DFT results

hybrid DFT (HSE06) predicts that W_i^{0} in W2NbVO10 in P4mm (pure-element reservoirs, 28-atom supercell) (remark: doubtful: it includes the strain energy of another functional's geometry) has a ΔE_f of 3.68 eV.

DFT-PBEsol predicts that V_H^{0} (next to 1 S) in Cs2H2SSe in P1 (pure-element reservoirs, 36-atom supercell) has a ΔE_f of 1.36 eV.

DFT (r2SCAN) predicts that a neutral Ga vacancy in Ti6Ga2N in P4/mmm (36-atom cell, from the pure elements) has a ΔE_f of 3.52 eV.

hybrid DFT (HSE06) gives V_Al^{0} in Al3AuZr2 in R-3m (pure-element reservoirs, 48-atom supercell) (remark: doubtful: it includes the strain energy of another functional's geometry) a ΔE_f of 2.93 eV.